First-principles data

Within VASP (PBEsol), ZnTe doped to 10^17.5 cm⁻³ with nitrogen, grown at 500 °C in 10^−1 bar of hydrogen with the anion chemical potential a fraction 0 of the way from the anion-poor to the anion-rich limit, and subsequently annealed at 450 °C (remark: an upper limit) is found to have a log₁₀(compensating charge density/cm⁻³) of 12.
Within VASP (PBEsol with hybrid band edges), WS2:Nb ([Nb] = 10^20.46 cm⁻³, growth temperature 775 °C, anion share 1) (remark: an upper limit) is found to have a log₁₀(compensating charge density/cm⁻³) of 12.
SnS:Tl ([Tl] = 10^18.5 cm⁻³, growth temperature 300 °C, anion share 1) was studied in VASP (PBEsol with hybrid band edges) (remark: an upper limit), where its log₁₀(compensating charge density/cm⁻³) equals 12.
WSe2 doped to 10^19 cm⁻³ with niobium, grown at 1000 °C in 10^−3.5 bar of hydrogen with the anion chemical potential a fraction 0.3 of the way from the anion-poor to the anion-rich limit, and subsequently annealed at 425 °C was studied in our DFT code (r2SCAN) (remark: an upper limit), where its log₁₀(compensating charge density/cm⁻³) equals 12.
BAs:Be ([Be] = 10^18.55 cm⁻³, growth temperature 900 °C, anion share 0.1) was studied in VASP (PBEsol) (remark: an upper limit), where its log₁₀(compensating charge density/cm⁻³) equals 12.
Within VASP (PBEsol with hybrid band edges), GaAs:Zn ([Zn] = 10^17 cm⁻³, growth temperature 650 °C, anion share 0.3) (remark: an upper limit) is found to have a log₁₀(compensating charge density/cm⁻³) of 12.
Within VASP (PBEsol), the 4H polytype of SiC containing 10^17.5 Al dopant atoms/cm³ after growth at 1200 °C in a 10^−1 bar hydrogen ambient with anion share 1 (remark: hydrogen from H2 or its compound with the anion, whichever gives it the lower chemical potential; an upper limit) is found to have a log₁₀(compensating charge density/cm⁻³) of 12.
Within our DFT code (r2SCAN), GaAs doped to 10^19.6 cm⁻³ with zinc, grown at 475 °C in 10^−1 bar of hydrogen with the anion chemical potential a fraction 0.5 of the way from the anion-poor to the anion-rich limit, and subsequently annealed at 475 °C (remark: an upper limit) is found to have a log₁₀(compensating charge density/cm⁻³) of 12.
Within VASP (PBEsol with hybrid band edges), 10^15 cm⁻³ Sr-doped CuGaO2 from growth at 900 °C, Cu share 1 and anion share 0.9 is found to have a log₁₀(compensating charge density/cm⁻³) of 19.39.
GaSb:Zn ([Zn] = 10^19.3 cm⁻³, growth temperature 525 °C, anion share 0.5) was studied in our DFT code (r2SCAN) (remark: an upper limit), where its log₁₀(compensating charge density/cm⁻³) equals 12.
Cu2O:Sr ([Sr] = 10^15 cm⁻³, growth temperature 690 °C, anion share 0.8) was studied in HSE06 defect energies in mass-action equilibrium, where its log₁₀(compensating charge density/cm⁻³) equals 12.1.
Within our DFT code (r2SCAN), germanium grown at 900 °C under a hydrogen partial pressure of 10^−6 bar with gallium and tin concentrations of 10^19.92 and 10^20 cm⁻³ respectively (remark: an upper limit) is found to have a log₁₀(compensating charge density/cm⁻³) of 12.